Calculated properties

| Formula | Space group | Theory | Result |
|---|---|---|---|
| RbKBiNbO6 | Pc | r2SCAN | bulk modulus 105 GPa |
| Ba<sub>7</sub>Ru<sub>4</sub>O<sub>15</sub>Cl<sub>2</sub> | #166 | r2SCAN | average surface energy γ<sub>avg</sub> of the Wulff particle 0.36 J/m^2; area fraction of the dominant facet family in the Wulff shape 67 %; flatness of the Wulff construction 3.68; elongation of the Wulff polyhedron 1; sphericity of the equilibrium crystal shape 0.67; 5 nm particle formation energy -2.210 eV/atom |